crystal	space group	method	result	expt.
Co₅Li₇O₁₂	P-1, triclinic	r²SCAN+U	hole eff. mass (3° from [1−10]) 3.6 m_0; hole eff. mass (3° from [110]) 4.2 m_0; effective mass of holes along c* 18 m_0	-
W₂TiSe₂S₄	P3m1, trigonal	r²SCAN+rVV10	PDOS(E_F) of titanium 3d orbitals per eV per atom of Ti 0.38; PDOS(E_F) of tungsten 5d orbitals per eV per atom of W 0.030; PDOS(E_F) of selenium 4p orbitals per eV per atom of Se 0.052; PDOS(E_F) of sulfur 3p orbitals per eV per atom of S 0.008	-
AuCuSe₂S₂	P2₁/m, monoclinic	DFT (r2SCAN)	minimum Se–S interatomic distance 2.26 angstrom; minimum Cu–S interatomic distance 2.30 angstrom; minimum Au–S interatomic distance 2.39 angstrom; minimum Cu–Se interatomic distance 2.41 angstrom	-
NbAlBa₂O₆	Fm-3m, cubic	DFT (r2SCAN)	minimum Al–O interatomic distance 1.97 angstrom; minimum Nb–O interatomic distance 2.01 angstrom; minimum Ba–O interatomic distance 2.82 angstrom	-
Sn₃Zn₃La₂	Pmmm, orthorhombic	DFT (r2SCAN)	hyperbolic bandwidth 0.00 eV; average interband ε₂ between 800 and 2500 nm 43	-
Ba2RhTiO6	Fm-3m	DFT (r2SCAN)	unscreened Drude plasma energy 1.94 eV; lowest plasmon energy 0.80 eV; spectral width of the transmission window above the plasmon 0.83 eV; solar absorptivity of the opaque material 76 %; visible light transmission (VLT) through a 10 nm film 72 %; average interband ε₂ between 800 and 2500 nm 0.25	-
Rb₂SnO₆H₆	R-3, rhombohedral	DFT (r2SCAN)	hole effective mass in the ab plane 16 m_0; hole effective mass along [001] 6.0 m_0	-
Mo₄Y₂Si₃C₃	C2/c, monoclinic	DFT (r2SCAN)	plasma energy ħω_p 2.52 eV; root-mean-square Fermi velocity 3.12 ×10⁵ m/s; resistivity–mean free path product (ρλ) 26.1 ×10⁻¹⁶ Ω m²; smallest intraband plasma frequency 2.04 eV; highest plasma frequency ω_p in any direction 3.14 eV; ρλ along the most favorable axis 17.6 ×10⁻¹⁶ Ω m²	-
ordered Zr₁.₅Ti₀.₅Cu	P4/mmm, tetragonal	DFT (r2SCAN)	volume per atom 18.3 Å³ per atom	-
La3Cu2	P4/mbm	DFT (r2SCAN)	plasma energy ħω_p 2.96 eV; root-mean-square Fermi velocity 2.87 ×10⁵ m/s; resistivity–mean free path product (ρλ) 17.0 ×10⁻¹⁶ Ω m²; smallest intraband plasma frequency 2.82 eV; highest plasma frequency ω_p in any direction 3.24 eV; ρλ along the most favorable axis 14.8 ×10⁻¹⁶ Ω m²	-
NbGaSr₂O₆	Fm-3m, cubic	DFT (r2SCAN)	main component V_zz of the EFG tensor at Sr 0.00 ×10²¹ V/m²; main component V_zz of the EFG tensor at Ga 0.00 ×10²¹ V/m²; main component V_zz of the EFG tensor at Nb 0.00 ×10²¹ V/m²; main component V_zz of the EFG tensor at O 3.13 ×10²¹ V/m²; O-site field-gradient asymmetry parameter 0.00; modulus of the oxygen nuclear quadrupole coupling e²Qq/h 1.94 MHz	-
TlPbBr3	R3c	r²SCAN shifted to the HSE06 gap + spin-orbit coupling	calculated offset of the absorption onset above the band gap 0.04 eV; direct absorption edge (α = 10 μm⁻¹) 3.06 eV; α at 589 nm (direct transitions only) 0.00 per μm; ideal solar cell efficiency for a 0.5 μm thick absorber with direct absorption only 16.1 %	-
Co₃MnTa₂	R-3m, rhombohedral	DFT (r2SCAN)	modulus of the manganese nuclear quadrupole coupling e²Qq/h 13.9 MHz; highest Mn NQR frequency 4.17 MHz; main component V_zz of the EFG tensor at Co 2.78 ×10²¹ V/m²; Co-site field-gradient asymmetry parameter 0.53; modulus of the cobalt nuclear quadrupole coupling e²Qq/h 28.2 MHz; highest Co NQR frequency 5.87 MHz	-
Ga₂PdBr₈	C2/m, monoclinic	r²SCAN+rVV10	elastic constant C44 3.7 GPa; elastic constant C55 11.3 GPa; elastic constant C66 4.2 GPa; elastic constant C15 6.6 GPa; elastic constant C25 0.0 GPa; elastic constant C35 1.8 GPa	-
Gd₂C₃O₉	I2₁3, cubic	DFT (r2SCAN)	volume per atom 14.0 Å³ per atom	-
Ga₆Cu₅	Immm, orthorhombic	DFT (r2SCAN)	maximum ρλ over the transport axes 11.9 ×10⁻¹⁶ Ω m²	-
Mg2CoN2	C2/m	DFT (r2SCAN)	conduction-band effective mass 2.90 m_0	-
As2Se3	P-3m1	r²SCAN+rVV10	ratio of bulk modulus to shear modulus 1.78; v_l 3.57 km/s; transverse sound velocity 2.02 km/s; v_m 2.25 km/s; θ_D 234 K; κ_min 0.52 W m-1 K-1	As2Se3 (amorphous): longitudinal speed of sound = 2.25 km/s, transverse speed of sound = 1.29 km/s (290 K), Debye temperature = 144 K (low-temperature limit)
Al₂MnY₆	P-62m, hexagonal	DFT (r2SCAN)	local magnetic moment on Mn 4.00 μ_B; local magnetic moment on Al 0.08 μ_B	-
Zn₆Ag₁₂Mg	R-3, rhombohedral	DFT (r2SCAN)	Ag 4d PDOS per atom integrated over occupied states 9.9; E_F-referenced center of mass of the occupied Ag 4d partial DOS -5.17 eV; Zn 3d PDOS per atom integrated over occupied states 10; E_F-referenced center of mass of the occupied Zn 3d partial DOS -7.72 eV	-
K6Cd2O5	Cm	DFT (r2SCAN)	volume per atom 21.7 Å³ per atom	-
PuBiK₂O₆	Fm-3m, cubic	r²SCAN+U	average atomic basin volume of potassium from Bader analysis 18.7 Å³; average atomic basin volume of bismuth from Bader analysis 16.6 Å³; average atomic basin volume of plutonium from Bader analysis 13.1 Å³; average atomic basin volume of oxygen from Bader analysis 15.4 Å³	-
NiMgSb	Pnma, orthorhombic	DFT (r2SCAN)	average atomic basin volume of magnesium from Bader analysis 6.4 Å³; average atomic basin volume of nickel from Bader analysis 16.1 Å³; average atomic basin volume of antimony from Bader analysis 32.0 Å³	-
Al₃NiTi₂	P6₃/mmc, hexagonal	DFT (r2SCAN)	unscreened Drude plasma energy 2.52 eV; lowest bare plasma energy over all polarisations 2.12 eV; lowest plasmon energy 17.52 eV; plasmonic quality factor −ε_1/ε_2 at 633 nm 0.02; solar absorptivity of the opaque material 44 %; visible light transmission (VLT) through a 10 nm film 23 %	-
BiF₄	I4₁/amd, tetragonal	hybrid DFT (HSE06)	calculated E_g^SOC 0.00 eV	-
Pb₃BaCl₈	I4/mmm, tetragonal	r²SCAN+rVV10 shifted to the HSE06 gap	static refractive index n(0) 1.99; high-frequency relative permittivity 3.95; index of refraction at 589 nm 2.04; Δn(λ → ∞) 0.001; birefringence at 589 nm 0.001; reciprocal dispersive power 25	-
FeMnY₂Ge₂C	Cm, monoclinic	DFT (r2SCAN)	shear modulus of elasticity 62.7 GPa; Young's modulus of elasticity 155 GPa; Poisson's ratio 0.24; mass density 6.26 g/cm³; bulk modulus (K) 96.5 GPa; universal anisotropy index A^U 0.75	-
Cu₆BaAs₄	I4/mmm, tetragonal	DFT (r2SCAN)	interband part of Im ε(ω) at a photon energy of 0.5 eV 57; interband part of Im ε(ω) at a photon energy of 0.75 eV 35; interband part of Im ε(ω) at a photon energy of 1 eV 30; interband part of Im ε(ω) at a photon energy of 1.25 eV 19; interband part of Im ε(ω) at a photon energy of 1.5 eV 10; interband part of Im ε(ω) at a photon energy of 2 eV 2.1	-
In₃Pt₂Mg	Pmc2₁, orthorhombic	DFT (r2SCAN)	formation energy -0.58 eV atom⁻¹	-
PaCuRbSe₃	Cmcm, orthorhombic	r²SCAN+rVV10	main component V_zz of the EFG tensor at Rb -1.51 ×10²¹ V/m²; Rb-site field-gradient asymmetry parameter 0.74; modulus of the rubidium nuclear quadrupole coupling e²Qq/h 4.86 MHz; highest Rb NQR frequency 2.65 MHz; main component V_zz of the EFG tensor at Cu 0.31 ×10²¹ V/m²; Cu-site field-gradient asymmetry parameter 0.23	-
Ag₃CuCa₆	P2₁/m, monoclinic	DFT (r2SCAN)	maximum ρλ over the transport axes 29.4 ×10⁻¹⁶ Ω m²	-
RuFeNa₂O₆	P2₁/c, monoclinic	r²SCAN+U	mean Bader effective charge Q_B of Na 0.89 e; mean Bader effective charge Q_B of Fe 1.95 e; mean Bader effective charge Q_B of Ru 2.39 e; mean Bader effective charge Q_B of O -1.02 e	-